Within LAK on r2SCAN geometries, a Ga atom (bonded to 4 O; 3.53 Å from the defect) at an O vacancy holding one H (charge +1; as H on metal; the missing O was bonded to 2 Ga and 1 Zn; nearest metals Ga at 1.7 Å, Zn at 2.9 Å, Ga at 3.0 Å, Zn at 3.4 Å and Zn at 3.4 Å) in amorphous gallium zinc oxide with an atomic Ga:Zn ratio of 1:2 (remark: such values missed their lab check; a learned potential made the glass) is found to have a ⁷¹Ga NMR quadrupolar coupling parameter C_Q of 27.3 MHz.

Within LAK on r2SCAN geometries, a Ga atom (with a share of the trapped electrons; neighbours O at 1.89, 1.90 and 1.99 Å; nearest metal Zn at 2.58 Å; 1.32 Å from the defect) at an O vacancy (charge 0; the missing O was bonded to 2 Ga and 1 Zn; nearest metals Ga at 1.3 Å, Zn at 1.9 Å, Ga at 2.5 Å, Ga at 3.1 Å and Zn at 3.4 Å) in amorphous InGaZnO4 (remark: such values missed their lab check; a learned potential made the glass) is found to have a ⁷¹Ga NMR quadrupolar coupling parameter C_Q of -15.9 MHz and a quadrupole asymmetry parameter η of 0.36.